{"compound": "intergranular diffusion of Ta along the Σ9 (221)[1-10] symmetric tilt boundary in fcc Cu", "method": "RPBE", "remark": "the same calculation in r2SCAN missed its lab check", "migration energy of the Ta–vacancy pair on Cu sites along [1-10] [eV]": 0.96, "migration energy of the Ta–vacancy pair on Cu sites along [11-4] [eV]": 1.01}
{"compound": "the gas-phase dissociative electron attachment e⁻ + SnCl(NH2)3 → SnCl(NH2)2 + NH2⁻", "method": "B2GP-PLYP-D3(BJ)//ωB97X-D3(BJ)", "remark": "not checked against measurements", "thermodynamic threshold (T = 0 K) [eV]": 2.40}
{"compound": "antipolar Pbca phase of ZrO2 with 6.25% Ce substitution on the cation sublattice", "system": "in-plane lattice fixed to the polar phase's (111) plane at -1% biaxial strain, most stable orientation of this phase, one Zr30Ce2O64 special quasirandom structure", "method": "LDA", "remark": "not checked against measurements", "energy above the polar Pca2_1 film [meV per formula unit]": -9.5}
{"compound": "a-SiO2 (4.1 F/nm²)", "system": "C atom (in CH3; bonded to 3 H, and to Si of the surface) of reacted AlMe3 (split into C2H6Al (on F and O) and CH3 (on Si)), θ = 0.69 nm⁻²", "method": "r2SCAN+rVV10", "remark": "one small patch, and a learned potential made the glass; the surface is metastable, as it has a lower form; other products may be lower", "d(C–H) [Å]": 1.09, "C(adsorbate)-Si(surface) bond distance [Å]": 1.82, "z − z(top heavy atom of the adsorbate-free surface) [Å]": 0.0}